{"formula": "AgAlO2", "sg": "P63/mmc", "case": "O vacancy", "xc": "r2SCAN with HSE06 band edges", "remark": "further charges may be stable", "(+2/+1) level relative to the valence band maximum [eV]": 1.22, "(+2/+1) level's depth below the conduction band minimum [eV]": 1.63, "(+1/0) level relative to the valence band maximum [eV]": 1.68, "(+1/0) level's depth below the conduction band minimum [eV]": 1.16}
{"formula": "Sc₀.₂₃₃Y₀.₇₆₇Se", "sg": "#225", "case": "randomly mixed alloy", "xc": "r2SCAN", "volume per atom [A^3/atom]": 23.1}
{"formula": "wurtzite GaN", "sg": "P63mc", "case": "Sn on Ga's site next to interstitial F", "xc": "HSE06", "remark": "F_i can rearrange into a lower defect", "E_b ((Sn(Ga)–Fᵢ)⁺¹ formed from Sn(Ga)⁺¹ + Fᵢ⁰, positive if bound) [eV]": 0.31, "E_b ((Sn(Ga)–Fᵢ)⁰ formed from Sn(Ga)⁺¹ + Fᵢ⁻¹, positive if bound) [eV]": 0.80}
{"formula": "orthorhombic Be₂O₇Rb₂Si₂", "sg": "#34", "case": "(010) face, top layer Si, then Be₂O₆, from the bulk band edges", "xc": "HSE06", "EA [eV]": 1.15}
{"formula": "monoclinic O₂Zr", "case": "strontium on the zirconium site neighboring aluminum on the zirconium site (SrZr–AlZr)", "xc": "r2SCAN", "metastable (-2/-3) level relative to the valence band maximum [eV]": 1.23}
{"formula": "orthorhombic Au₃La₃Mg₂Sn", "sg": "#38", "case": "(011) face, top layer La, then Au", "xc": "r2SCAN", "vacuum work function [eV]": 2.49}
{"formula": "ZnSnSb1.25As0.75", "sg": "I-42d", "case": "random alloy", "xc": "r2SCAN+rVV10", "ΔH_mix [meV atom⁻¹]": 19.0, "regular-solution interaction parameter [eV per shared site]": 0.162, "density [g/cm3]": 5.68, "relative excess volume V^E/V_Vegard [%]": 0.1}
{"formula": "orthorhombic CaCl₂O₄", "sg": "#68", "xc": "r2SCAN+rVV10", "exfoliation energy [meV/Å²]": 21.6, "energy per atom required to isolate a layer from the bulk [meV atom⁻¹]": 50, "single-layer ionisation potential [eV]": 5.08, "electron affinity of the monolayer [eV]": 1.60}